With r²SCAN, we obtain for LiClO4 (Pnma, orthorhombic) an elastic constant (C44) of 9.7 GPa, an elastic constant (C55) of 25.9 GPa and an elastic constant (C66) of 18.7 GPa.
Calculations on AgCu2GaTe4 (I-42m, tetragonal) with r²SCAN+rVV10 yield a width of hyperbolic range of 0.00 eV and a mean interband ε2 from 800 to 2500 nm of 13.
With r²SCAN+rVV10, we obtain for Y4BiPTe2 (P2/m) a bulk modulus of 69 GPa.
With r²SCAN+rVV10, we obtain for Ni5PdSe12 (C2/m, monoclinic) a mean Bader basin volume (Ni) of 10.3 Å³, a mean Bader basin volume (Pd) of 15.4 Å³ and a mean Bader basin volume (Se) of 22.9 Å³.
Calculations on ZrRuPtIn (F-43m, cubic) with r²SCAN yield a states at the Fermi level of 0.39 per eV per atom.
With r²SCAN, we obtain for VP (Pnma, orthorhombic) an interband ε2 (0.5 eV) of 52, an interband ε2 (0.75 eV) of 37, an interband ε2 (1 eV) of 34, an interband ε2 (1.25 eV) of 29, an interband ε2 (1.5 eV) of 31 and an interband ε2 (2 eV) of 18.
Calculations on Ca2Pt4Ge3 (Cmce) with r²SCAN yield a reflectance (450 nm) of 42 %, a reflectance (550 nm) of 53 %, a reflectance (633 nm) of 59 % and a reflectance (650 nm) of 60 %.
Calculations on CaMgGa6 (Pmm2, orthorhombic) with r²SCAN yield a formation energy of -0.2 eV/atom.
With r²SCAN shifted to the HSE06 gap, we obtain for CuMoC2O4NH5 (P-1) a refractive index at 589 nm (nearly perpendicular to the bc plane) of 1.78, a refractive index at 589 nm (at 13° from b) of 1.87 and a refractive index at 589 nm (at 5° from c) of 1.94.
With r²SCAN, we obtain for CaMnCuC (P4/nmm, tetragonal) a resistivity times mean free path along worst axis of 41.8 ×10⁻¹⁶ Ω m² and a spin polarisation of current of 6 %.
Calculations on Ba2Si3O8 (P21, monoclinic) with r²SCAN yield an elastic constant (C46) of -0.5 GPa.
Calculations on Ra5SiI5 (C2/m, monoclinic) with r²SCAN+rVV10 yield a plasma frequency of 1.84 eV, a rms Fermi velocity of 4.16 ×10⁵ m/s, a resistivity times mean free path of 61.8 ×10⁻¹⁶ Ω m², a lowest plasma frequency of 1.59 eV, a highest plasma frequency of 2.08 eV and a resistivity times mean free path along best axis of 50.2 ×10⁻¹⁶ Ω m².
With r²SCAN, we obtain for Cs4V2O7 (C2/m, monoclinic) a mean Bader charge (Cs) of 0.87 e, a mean Bader charge (V) of 2.21 e and a mean Bader charge (O) of -1.13 e.
Calculations on Ti6Ni7Zn16 (Fm-3m, cubic) with r²SCAN yield a states at the Fermi level per eV per atom of its element (Ti 3d) of 1.22, a states at the Fermi level per eV per atom of its element (Ni 3d) of 0.55 and a states at the Fermi level per eV per atom of its element (Zn 3d) of 0.014.
Calculations on BaTiO3 (P-3m1, trigonal) with r²SCAN yield a bulk over shear modulus of 1.89, a longitudinal sound speed of 6.59 km/s, a transverse sound speed of 3.67 km/s, a mean sound speed of 4.09 km/s, a Debye temperature of 514 K and a minimum lattice thermal conductivity of 1.4 W/(m K). Experiment gives BaTiO3 (P4mm) a longitudinal speed of sound of 5.65 km/s (density 5.5 g/cm3) and a transverse speed of sound of 3.03 km/s (293 K, sample density 5.5 g/cm3).
Calculations on Na3ErCl6 (P21/c, monoclinic) with r²SCAN+rVV10 yield a bulk over shear modulus of 2.06, a longitudinal sound speed of 3.68 km/s, a transverse sound speed of 2.00 km/s, a mean sound speed of 2.23 km/s, a Debye temperature of 230 K and a minimum lattice thermal conductivity of 0.51 W/(m K).